HSE predicts that the (0001) surface plane of Mn-Ni compound MnNi3 (P6_3/mmc) (8.1 Å thick) has a density of states within about 0.2 eV of the Fermi level of 0.287 states/eV per atom, a spin polarisation near the Fermi level of 3.85 % and a largest spin moment on one atom of 4.182 μB.
GGA-PBEsol gives the (100) surface plane of Ta-V-Co compound TaV2Co5 (I4/mmm) (9.0 Å thick) a density of states within about 0.2 eV of the Fermi level of 1.314 states/eV per atom.
r2SCAN+rVV10 predicts that the (10-10) surface plane of Yb-Ni-Al compound YbNiAl (P-62m) (5.7 Å thick) (remark: doubtful) has a density of states within about 0.2 eV of the Fermi level of 1.891 states/eV per atom.
HSE predicts that the (110) surface plane of Sr-Mg-La compound Sr4Mg5La (P4/mmm) (5.7 Å thick) has a density of states within about 0.2 eV of the Fermi level of 0.775 states/eV per atom.